single Cu adatom on bare wurtzite ZnO(10-10); r²SCAN+rVV10 (remark: this method missed its lab check on barriers); Ea for hopping along the second-fastest diffusion direction: 1.007 eV
adsorbed Mo monomer on Si(100)-(2×1) with one H at each end of every surface dimer; r²SCAN+rVV10 (remark: this method missed its lab check on barriers; the search for paths was incomplete; the adatom is metastable, as it's lower once it enters or rearranges the surface; it may sink or react before it hops; a saddle lies slightly off the traced path; it lies within the top layers, so is no ordinary adatom; it has partly or wholly broken a bond of the surface; assumes that the spin changes freely along the path); Ea for hopping along the second-fastest diffusion direction: 1.196 eV